amorphous HfO2 with 6.7 OH per nm², reaction LaCp3 → La(C5H5)2* + C5H5* (LaCp3 = tris(cyclopentadienyl)lanthanum), 1.19 nm² cell, gas at 10 Pa
functional: transition-state theory on rev-vdW-DF2//r2SCAN+rVV10
remark: this method missed its lab check on sticking probabilities; one patch of a glass that a learned potential made; with estimated vibrations
log10 of the forward rate constant from the adsorbed state (s⁻¹) at 250 °C: 5.6

methylated amorphous SiO2 (a model of SiOCH), with 2.8 Si-CH3 and 1.4 OH per nm², reaction [C2H3O2]* + CoCp(CO)2 → [C2H3O2]Co(C5H5)(CO)* + CO (CoCp(CO)2 = dicarbonyl(cyclopentadienyl)cobalt) at a full inhibitor layer of acetic acid (bound by AcOH + OH* → C2H3O2* + H2O; 0.7 per nm²), 1.45 nm² cell
functional: optB88-vdW//r2SCAN+rVV10
remark: not checked against measurements; one patch of a glass that a learned potential made; the slab may have a lower form
TS energy relative to separated reactants: 1.31 eV
activation barrier relative to the adsorbed state: 2.24 eV
energy of the adsorbed products relative to the separated reactants: 0.91 eV
net reaction energy with reactants and products at infinite separation: 1.19 eV

W (110), bare, reaction MoCl5 → MoCl4* + Cl* at a full inhibitor layer of acetone (bound by acetone → C3H5O* + ½ H2; 4.7 per nm²), 1.48 nm² supercell
functional: rev-vdW-DF2//r2SCAN+rVV10
remark: not checked against measurements; an unconfirmed saddle; the adsorbed precursor is ionized, so this holds only at about one per cell; the inhibitors move aside, over an unknown barrier
activation barrier relative to the adsorbed state: 0.62 eV

clean (100) surface of TiN, reaction [C4H9S]* + GaMe3 → Me* + [C4H9S]GaMe2 (GaMe3 = trimethylgallium) at a full inhibitor layer of butanethiol (bound by BuSH → C4H9S* + ½ H2; 5.6 per nm²), less one molecule per cell,, 10 Pa gas pressure, 1.78 nm² cell
functional: transition-state theory on rev-vdW-DF2//r2SCAN+rVV10
remark: not checked against measurements; in the adsorbed product the ligand only bridges to the surface; the reference layer relaxed to a lower form; the separated products may be too high; with estimated vibrations
E<sub>A</sub> (Arrhenius) for volatile product desorption at 250 °C: 1.17 eV
log10 k<sub>des</sub> (k<sub>des</sub> in s⁻¹) for the gaseous product at 250 °C: 9.2

Ru (0001), bare, reaction [C4H9S]* + TiI4 → I* + [C4H9S]TiI3 at a full inhibitor layer of butanethiol (bound by BuSH → C4H9S* + ½ H2; 5.7 per nm²), 10 Pa gas pressure, 1.57 nm² cell
functional: transition-state theory on optB88-vdW//r2SCAN+rVV10
remark: not checked against measurements; a higher saddle may lie on the way; an inhibitor lifts off the surface, over an unknown barrier; from a constrained structure, not a true saddle; includes a rearrangement of the surface; the top may be a constrained point on the way into the layer; with estimated vibrations
Arrhenius activation energy of the reaction from the adsorbed state at 400 °C: 2.77 eV
log10 of the forward rate constant from the adsorbed state (s⁻¹) at 400 °C: -8.4
lg(k<sub>rev</sub>/s⁻¹), T = 400 °C: 1.7
log10 of the reaction probability per surface collision at 400 °C: -20.0

Cu (111), bare, reaction AlH3(NMe3) → AlH3* + NMe3* (AlH3(NMe3) = trihydrido(trimethylamine)aluminium) at a full inhibitor layer of aniline (bound by aniline → C6H6N* + ½ H2; 5.4 per nm²), 10 Pa gas pressure, 1.48 nm² cell
functional: transition-state theory on rev-vdW-DF2//r2SCAN+rVV10
remark: not checked against measurements; a surface atom is drawn up, over an unknown barrier; an inhibitor lifts off the surface, over an unknown barrier; from a constrained structure, not a true saddle; includes a rearrangement of the surface; other bonds change too; the final products' energy is unknown; with estimated vibrations
log10 of the net rate per site in s⁻¹ at 150 °C, ignoring competing reactions: -23.9
log10 of the net rate per site in s⁻¹ at 250 °C, ignoring competing reactions: -19.3
log10 of the net rate per site in s⁻¹ at 350 °C, ignoring competing reactions: -16.2